Within HSE06 + spin-orbit coupling, valence-band holes in Ag2MgInF7 weberite (remark: The holes are so heavy that they may hop rather than move in bands, which the calculation assumes) is found to have a Seebeck coefficient at 900 K (doping 1e+18 per cm³) of 880 μV/K, a Seebeck coefficient at 900 K (doping 1e+19 per cm³) of 682 μV/K, a Seebeck coefficient at 900 K (doping 1e+20 per cm³) of 483 μV/K and a Seebeck coefficient at 900 K (doping 1e+21 per cm³) of 283 μV/K.
Within HSE06 + spin-orbit coupling, valence-band holes in α-Sr2V2O7 (remark: The holes are so heavy that they may hop rather than move in bands, which the calculation assumes) is found to have a Seebeck coefficient at 900 K (doping 1e+18 per cm³) of 854 μV/K, a Seebeck coefficient at 900 K (doping 1e+19 per cm³) of 656 μV/K, a Seebeck coefficient at 900 K (doping 1e+20 per cm³) of 458 μV/K and a Seebeck coefficient at 900 K (doping 1e+21 per cm³) of 259 μV/K.
Within HSE06 + spin-orbit coupling, valence-band holes in BaAu2F8 (I-4, #82) (remark: The holes are so heavy that they may hop rather than move in bands, which the calculation assumes) is found to have a Seebeck coefficient at 900 K (doping 1e+18 per cm³) of 855 μV/K, a Seebeck coefficient at 900 K (doping 1e+19 per cm³) of 657 μV/K, a Seebeck coefficient at 900 K (doping 1e+20 per cm³) of 458 μV/K and a Seebeck coefficient at 900 K (doping 1e+21 per cm³) of 259 μV/K.
Electron carriers in BaAl2Se4 (Cccm, #66) was studied in HSE06 + spin-orbit coupling, where its Seebeck coefficient at 900 K (doping 1e+18 per cm³) equals -602 μV/K, its Seebeck coefficient at 900 K (doping 1e+19 per cm³) equals -406 μV/K, its Seebeck coefficient at 900 K (doping 1e+20 per cm³) equals -227 μV/K and its Seebeck coefficient at 900 K (doping 1e+21 per cm³) equals -94 μV/K.
Within r2SCAN + spin-orbit coupling, holes in monoclinic Li2SnO3 (C2/c) is found to have a Seebeck coefficient at 900 K (doping 1e+18 per cm³) of 904 μV/K, a Seebeck coefficient at 900 K (doping 1e+19 per cm³) of 706 μV/K, a Seebeck coefficient at 900 K (doping 1e+20 per cm³) of 507 μV/K and a Seebeck coefficient at 900 K (doping 1e+21 per cm³) of 310 μV/K.
Holes in MgZnS2 (R3m) was studied in r2SCAN + spin-orbit coupling, where its Seebeck coefficient at 900 K (doping 1e+18 per cm³) equals 777 μV/K, its Seebeck coefficient at 900 K (doping 1e+19 per cm³) equals 579 μV/K, its Seebeck coefficient at 900 K (doping 1e+20 per cm³) equals 382 μV/K and its Seebeck coefficient at 900 K (doping 1e+21 per cm³) equals 194 μV/K.
Within r2SCAN + spin-orbit coupling, valence-band holes in BaGeTeO6 (P-31c, #163) (remark: The holes are so heavy that they may hop rather than move in bands, which the calculation assumes) is found to have a Seebeck coefficient at 900 K (doping 1e+18 per cm³) of 873 μV/K, a Seebeck coefficient at 900 K (doping 1e+19 per cm³) of 675 μV/K, a Seebeck coefficient at 900 K (doping 1e+20 per cm³) of 476 μV/K and a Seebeck coefficient at 900 K (doping 1e+21 per cm³) of 278 μV/K.
Valence-band holes in ordered Zr0.5Ti0.5O2 (P1, #1) was studied in HSE06 + spin-orbit coupling, where its Seebeck coefficient at 900 K (doping 1e+18 per cm³) equals 808 μV/K, its Seebeck coefficient at 900 K (doping 1e+19 per cm³) equals 610 μV/K, its Seebeck coefficient at 900 K (doping 1e+20 per cm³) equals 412 μV/K and its Seebeck coefficient at 900 K (doping 1e+21 per cm³) equals 224 μV/K.
Within HSE06 + spin-orbit coupling, valence-band holes in C10H16O10Zn (P-1, #2) (remark: The holes are so heavy that they may hop rather than move in bands, which the calculation assumes) is found to have a Seebeck coefficient at 900 K (doping 1e+18 per cm³) of 740 μV/K, a Seebeck coefficient at 900 K (doping 1e+19 per cm³) of 542 μV/K, a Seebeck coefficient at 900 K (doping 1e+20 per cm³) of 342 μV/K and a Seebeck coefficient at 900 K (doping 1e+21 per cm³) of 135 μV/K.
Within r2SCAN + spin-orbit coupling, holes in Ca10(PO4)6Se (P-3) (remark: The holes are so heavy that they may hop rather than move in bands, which the calculation assumes) is found to have a Seebeck coefficient at 900 K (doping 1e+18 per cm³) of 736 μV/K, a Seebeck coefficient at 900 K (doping 1e+19 per cm³) of 537 μV/K, a Seebeck coefficient at 900 K (doping 1e+20 per cm³) of 338 μV/K and a Seebeck coefficient at 900 K (doping 1e+21 per cm³) of 132 μV/K.
Valence-band holes in TaRuP (Pnma, #62) was studied in r2SCAN + spin-orbit coupling (remark: The undoped crystal's own electrons and holes change the coefficient by 10 μV/K or more up to 10²¹ per cm³ at 300 K, up to 10²¹ at 600 K and up to 10²¹ at 900 K, and the second set's often at heavier doping and lower temperature too. Those values, of which some even have their sign reversed, hang on the overlap, and on giving electrons and holes the same relaxation time. r2SCAN can close a real gap. HSE06 gives these bands no gap), where its Seebeck coefficient at 900 K (doping 1e+18 per cm³) equals -5 μV/K, its Seebeck coefficient at 900 K (doping 1e+19 per cm³) equals -5 μV/K, its Seebeck coefficient at 900 K (doping 1e+20 per cm³) equals -5 μV/K and its Seebeck coefficient at 900 K (doping 1e+21 per cm³) equals 0 μV/K.
Within r2SCAN + spin-orbit coupling, electron carriers in Ca4ZnO5 (I4, #79) is found to have a Seebeck coefficient at 900 K (doping 1e+18 per cm³) of -533 μV/K, a Seebeck coefficient at 900 K (doping 1e+19 per cm³) of -337 μV/K and a Seebeck coefficient at 900 K (doping 1e+20 per cm³) of -156 μV/K.
Electrons in LiNbF6 (R-3) was studied in r2SCAN + spin-orbit coupling (remark: The electrons are so heavy that they may hop rather than move in bands, which the calculation assumes), where its Seebeck coefficient at 900 K (doping 1e+18 per cm³) equals -916 μV/K, its Seebeck coefficient at 900 K (doping 1e+19 per cm³) equals -718 μV/K, its Seebeck coefficient at 900 K (doping 1e+20 per cm³) equals -519 μV/K and its Seebeck coefficient at 900 K (doping 1e+21 per cm³) equals -319 μV/K.
Within r2SCAN + spin-orbit coupling, valence-band holes in WTe2 (P-6m2, #187) (remark: The undoped crystal's own electrons and holes change the coefficient by 10 μV/K or more up to 10¹⁹ per cm³ at 900 K, and the second set's often at heavier doping and lower temperature too. Those values hang on the gap, and on giving electrons and holes the same relaxation time. r2SCAN usually makes a gap too narrow. HSE06 gives these bands a gap of 0.97 eV) is found to have a Seebeck coefficient at 900 K (doping 1e+18 per cm³) of 69 μV/K, a Seebeck coefficient at 900 K (doping 1e+19 per cm³) of 395 μV/K, a Seebeck coefficient at 900 K (doping 1e+20 per cm³) of 238 μV/K and a Seebeck coefficient at 900 K (doping 1e+21 per cm³) of 95 μV/K.
Within r2SCAN + spin-orbit coupling, electron carriers in delta′-NbN (P63/mmc, #194) (remark: The undoped crystal's own electrons and holes change the coefficient by 10 μV/K or more up to 10²¹ per cm³ at 300 K, up to 10²¹ at 600 K and up to 10²¹ at 900 K, and the second set's often at heavier doping and lower temperature too. Those values, of which some even have their sign reversed, hang on the overlap, and on giving electrons and holes the same relaxation time. r2SCAN can close a real gap. HSE06 gives these bands no gap) is found to have a Seebeck coefficient at 900 K (doping 1e+18 per cm³) of 17 μV/K, a Seebeck coefficient at 900 K (doping 1e+19 per cm³) of 17 μV/K, a Seebeck coefficient at 900 K (doping 1e+20 per cm³) of 17 μV/K and a Seebeck coefficient at 900 K (doping 1e+21 per cm³) of 14 μV/K.
Electron carriers in LiSr3SbO6 (R-3c, #167) was studied in r2SCAN + spin-orbit coupling, where its Seebeck coefficient at 900 K (doping 1e+18 per cm³) equals -528 μV/K, its Seebeck coefficient at 900 K (doping 1e+19 per cm³) equals -332 μV/K and its Seebeck coefficient at 900 K (doping 1e+20 per cm³) equals -151 μV/K.